DFT results

Mg₃MnTa₂N₆ (C2/m, No. 12); HSE06; calculated bandgap energy: 0.72 eV
La₄Au₉Al₁₃ (P6̄m2, No. 187); r²SCAN; calculated bandgap energy: 0.00 eV